Formula & Case & Theory & Remark & Quadrupole interaction constant eQV_zz/h for zirconium-91 [MHz] \\
\hline
monoclinic zirconium dioxide & Cl on the O site, charge 0, spin 1/2, on the O site with 3 Zr at a mean 2.09 Å, about C1 symmetry, nucleus: Zr with 7 O at 2.06 to 2.30 Å, 5.58 Å from the atom with the most spin & r²SCAN on HSE06 geometries & not checked against measurements & -25.4 \\